Calculated properties

formula	space group	system	method	remark	result
triclinic ZnAlGaSeTe₃	P1, No. 1	-	DFT (PBEsol)	-	hole mass (harmonic mean over directions) 0.256 m_e; shear modulus (Hill average) 21.53 GPa; Young's modulus (Hill average) 53.76 GPa; highest zone-centre vibration of the computed cell 336.7 cm⁻¹; energy of mixing from ZnAl2SeTe3 and ZnGa2SeTe3 in the P1 structure 1.292 meV/atom; Poisson's ratio (Hill average) 0.249
WCuAl	P3112	(0001) surface, 6.4 Å film	r2SCAN+SOC	doubtful: it includes the strain energy of another functional's geometry	surface energy 1.8 J/m2